Computed values

When LaYO3 (space group No. 164) (at 7.5 gigapascals) is calculated with DFT-HSE06, the theoretical band gap is 5.48 eV.

When NaLiO2 (space group No. 187) is calculated with DFT-PBEsol (remark: doubtful: two programs disagree under PBEsol), the birefringence (extraordinary less ordinary index) is 0.242.

We ran DFT-PBEsol on VTaP2 (space group No. 44) and found that its lowest optical phonon at the zone centre (negative if imaginary) is 180.7 cm⁻¹.

We ran rSCAN on CaCu4Sn (space group No. 216) and found that its theoretical band gap is 0.00 eV.

When TaAu (space group No. 129) is calculated with r2SCAN+rVV10, the density of states within about 0.2 eV of the Fermi level is 1.003 states/eV per atom and the mean Fermi velocity is 3.042 10⁵ m/s.

When stannite Ag2ZnGeSe4 is calculated with DFT-PBEsol, the theoretical band gap is 0.00 eV.

We ran PET-MAD-S 1.6 (machine-learned potential) on CaMg2In2N4 (space group No. 8) and found that its energy of formation is -0.55 eV/atom.

When Cs4ZnAsP (space group No. 160) is calculated with DFT-r2SCAN, the volume is 44.6 Å³/atom.

We ran AM05 on Sr2Y (space group R-3m) and found that its density of states within about 0.2 eV of the Fermi level is 1.999 states/eV per atom and its mean Fermi velocity is 1.552 10⁵ m/s.

When TiZrTaSe6 (space group P3m1) (+1.5% biaxial strain in the (0001) plane, other dimensions held) is calculated with optB88-vdW, the density of states within about 0.2 eV of the Fermi level is 0.413 states/eV per atom.

When FrBiCl6 (space group No. 148) is calculated with DFT-PBEsol (remark: doubtful), the mean electronic relative permittivity is 3.998 and the long-wavelength refractive index (mean over directions) is 2.000.

We ran DFT-r2SCAN on W4Nb3Mo (space group No. 8) ((001)-plane biaxial strain: +1.5%) and found that its volume is 16.8 Å³/atom.